Simulation summary

BaAu6Ge in R-3m by r2SCAN => DOS within ~0.2 eV of EF 0.320 states/eV per atom
tetragonal Ti₂TaCo₃(101) in P4/mmm, thickness t = 8.2 Å by PBEsol => DOS within ~0.2 eV of EF 0.858 states/eV per atom
La3CoAl3Sn2 in P-62m by vdW-DF-C09 => DOS within ~0.2 eV of EF 0.532 states/eV per atom
monoclinic Ba₃Au₂Ge₄ in C2/m by r²SCAN+SOC => DOS within ~0.2 eV of EF 0.532 states/eV per atom
Ag5In4 in P-1 by r2SCAN => DOS within ~0.2 eV of EF 0.309 states/eV per atom
RuCoNiAl, (100) thin film, ≈7 Å thick, Al → Pt substitution at the outermost Al sites by vdW-DF-C09 => DOS within ~0.2 eV of EF 1.645 states/eV per atom, spin polarization P close to the Fermi level -29.13 %, highest spin magnetic moment among all atomic sites 1.585 μ_B
MgZrSn, (001) film, about 8 Å thick (on the ordered crystal's own axes), with Pb for the outermost Sn by HSE06 => DOS within ~0.2 eV of EF 0.472 states/eV per atom
Zr₃C₂N, (10-10) thin film, around 8 Å thick, {211} surface in the parent cubic setting by r2SCAN => DOS within ~0.2 eV of EF 0.578 states/eV per atom
orthorhombic TaVB₃ in Cmcm by TM => DOS within ~0.2 eV of EF 0.332 states/eV per atom
tetragonal NbIr in P4/mmm by MS-B86bl => DOS within ~0.2 eV of EF 0.779 states/eV per atom, average electron speed at the Fermi level 6.317 10⁵ m/s
tetragonal AgSn₄Se₅ in I4/m by BEEF-vdW => DOS within ~0.2 eV of EF 0.333 states/eV per atom
tetragonal Rh₄Ni₃Ge(100) in I4/mmm, thickness t = 3.8 Å by vdW-DF-C09 => DOS within ~0.2 eV of EF 1.561 states/eV per atom, spin polarization P close to the Fermi level -40.57 %, highest spin magnetic moment among all atomic sites 0.827 μ_B
Zr4N5, (100) film, about 11 Å thick, with P for the outermost N by SOGGA => DOS within ~0.2 eV of EF 0.163 states/eV per atom
YScIrZn, (110) film, about 10 Å thick, with Hf for the outermost Sc by HSE06 => DOS within ~0.2 eV of EF 0.577 states/eV per atom
cubic NbSi(001) in P2₁3, thickness t = 10.0 Å by TM => DOS within ~0.2 eV of EF 0.560 states/eV per atom
hexagonal CaYPt₄In₂(11-20) in P-6m2, thickness t = 11.3 Å by PBEsol (remark: doubtful) => DOS within ~0.2 eV of EF 0.392 states/eV per atom
tetragonal InGa₂Te₄ in I-42m by r²SCAN+SOC => DOS within ~0.2 eV of EF 0.344 states/eV per atom
tetragonal plutonium oxyfluoride in P4/nmm by r²SCAN+SOC (remark: doubtful) => DOS within ~0.2 eV of EF 0.359 states/eV per atom
cubic MgYNiCu(110) in F-43m, thickness t = 4.6 Å by HISS+SOC (remark: doubtful: the k-mesh, or the interpolation on it, may be too coarse) => DOS within ~0.2 eV of EF 0.504 states/eV per atom
triclinic Ba₂Sr₂Ca₃(001) in P-1, thickness t = 17.4 Å by PBEsol => DOS within ~0.2 eV of EF 1.400 states/eV per atom
CrAl3 in P63/mmc by WC => DOS within ~0.2 eV of EF 0.443 states/eV per atom, spin polarization P close to the Fermi level 0.39 %, highest spin magnetic moment among all atomic sites 2.350 μ_B
cubic Rh₂CuAl(110) in Fm-3m, thickness t = 8.3 Å by PBEsol => DOS within ~0.2 eV of EF 0.953 states/eV per atom
hexagonal Sc₃CuZn₃Si₂(10-10) in P-62m, thickness t = 11.1 Å by PBEsol => DOS within ~0.2 eV of EF 0.539 states/eV per atom
NbSn2S6 in C2/m, sheet, 1 layer by LDA => DOS within ~0.2 eV of EF 0.210 states/eV per atom